Computed values

Crystal, Symmetry, System, Functional, Remark, Result, experiment
CuTi2O5(510) surface, C2/c, "top layer 3 O (out of Ti2O4), then 2 Cu, O, Ti2O2 (out of Ti2O4) and Ti2O4, from the bulk band edges", HSE06, -, electron affinity 4.45 eV, -
Ba2CuTeO6(010) surface, P-1, "top layer Ba, then O", r²SCAN, -, moment within spheres of topmost atoms (Cu) 0.63 μB, -
Ca2Cu3, P-3m1, -, r²SCAN+rVV10, -, calculated band gap 0.00 eV, -
Cr2O3, R-3c, "(10-11) surface, ending in O over Cr, O and Cr, from the bulk band edges", HSE06, -, electron affinity 2.68 eV, Cr2O3 (R-3c): electron affinity = 3.93 eV
NbIrS4(001) surface, Pmn21, "top layer 2 S, then 2 S and Nb2Ir2 and, on the other side, top layer S, then S, S, S and Nb2Ir2", r²SCAN+rVV10, -, mean surface energy 0.19 J/m²; cleavage energy 23.7 meV/Å²; mean tensile surface stress averaged over directions 0.1 N/m, -
Sr2ZnHfS5, Cmc21, "(100) surface, ending in half a plane of Sr2ZnHfS5 over Sr2ZnHfS5", r²SCAN, -, outer atoms move out from slab middle (Sr) -0.17 Å; outer atoms move out from slab middle (Hf) -0.61 Å; outer atoms move out from slab middle (Zn) -0.36 Å, -
Zr3Ti3SiAs2, P-62m, "(0001) surface, ending in Zr3Si over Ti3As2", r²SCAN, -, work function 3.56 eV, -
Ca3Al2O6, I4/mmm, interstitial Al, HSE06, further charges may be stable, transition level above valence band (+3/+2) 3.28 eV; transition level below conduction band (+3/+2) 0.92 eV; transition level above valence band (+2/+1) 3.57 eV; transition level below conduction band (+2/+1) 0.63 eV, -
LaYZn2As2O2, P4mm, "V_As defect, site 1a at 0 0 0.46", r²SCAN with HSE06 band edges, -, transition level above valence band (-2/-3) 1.35 eV; transition level below conduction band (-2/-3) 0.23 eV, -
alumotantite (aluminum tantalate), -, "Cl_O defect, site 8d at 0.23 0.19 0.08", r²SCAN with HSE06 band edges, further charges may be stable, emission width at 300 K (hole capture at charge 0) 0.65 eV, -
α-manganese(II) sulfate(110) surface, -, "top layer O, then S and 2 O", r²SCAN+U, -, surface energy 0.73 J/m2, -
AlGeTe3, Cmc21, -, r²SCAN+rVV10, -, layer spacing in the crystal 10.72 Å; shortest contact between layers 4.03 Å, -
Ag2BeGeS4, I-4, "S vacancy, in the growth that favours it most", r²SCAN with HSE06 band edges, -, formation energy with Fermi level in mid gap 1.33 eV, -
GeSi2O6, C2/c, "O_i defect, in the growth that favours it most", r²SCAN with HSE06 band edges, -, formation energy with Fermi level in mid gap 3.02 eV, -
La4Al2O9, P21/c, "Si on Al's site, site 4e at 0.15 0.19 0.62", r²SCAN with HSE06 band edges, further charges may be stable, unpaired electrons (charge +1) 0.00; unpaired electrons (charge 0) 1, -
SbAsSe3, Pnma, Se_Sb defect, DD-RSH-CAM, further charges may be stable, transition level above valence band (+1/-1) 0.40 eV; transition level below conduction band (+1/-1) 0.44 eV, -